Calculated properties

Within GGA-PBEsol, a (101̄0)-oriented surface of hexagonal Al₃NiY₃Ge₂ in P6̄2m (6.0 Å thick layer) is found to have a surface energy of 1.3 J/m².
A (101)-oriented surface of tetragonal AgPd₄Ca₅ in P4/mmm (13.7 Å thick layer) was studied in GGA-PBEsol, where its work function equals 3.4 eV.
triclinic Al₃BNAs₃ in P1 was studied in r²SCAN, where its density of states within about 0.4 eV of the Fermi level equals 0.042 states/eV per atom.
Within AM05, Bi incorporated on the Nb sublattice in L21 AlRu₂Nb (sublattice concentration 1/8) is found to have a density of states within about 0.4 eV of the Fermi level of 0.121 states/eV per atom.
A (0001)-oriented surface of hexagonal Cu₃Mg₃Ca in P6₃/m (6.3 Å thick layer) was studied in GGA-PBEsol, where its surface energy equals 1.0 J/m².
A (100)-oriented surface of tetragonal Sn₂CuPdLa in P4/nmm (6.7 Å thick layer) was studied in GGA-PBEsol, where its surface energy equals 1.2 J/m².
Within GGA-PBEsol, the (11-20) surface of RhAl3S6 in R-3 (12.0 Å film) is found to have an electron affinity of 5.6 eV.
Within HSE06, rhombohedral NiBa₃O₄ in R3̄c is found to have a largest spin moment on one atom of 1.418 μB.